SiO2 [C222_1], (110) surface, 13.2 Å thick film by PBEsol (remark: doubtful: it includes the strain energy of another functional's geometry) -> surface energy per unit area 1.86 J/m^2 [experimental value: SiO2 (amorphous): mean surface energy = 0.26 J/m² (296 K, total surface energy, anhydrous, heat of solution)]
SrHBr [P4/nmm], Te incorporated on the Br sublattice, site fraction 1/16 by PBE -> ΔE_sub 2.92 eV
Hg4SnGeSe8 [C2], neutral antisite Ge on the Se sublattice (site 1 of 4), relative to the pure elements, supercell of 28 atoms by PET-OMat-S (machine-learned potential) -> defect formation enthalpy ΔHf 1.16 eV
RbSrAu10 [P6/mmm] by LDA (remark: doubtful) -> electronic DOS in a window of about ±0.4 eV centered on the Fermi energy 0.317 states/eV per atom, E_mix (ref. RbAu5 and SrAu5, both P6/mmm) 5.777 meV/atom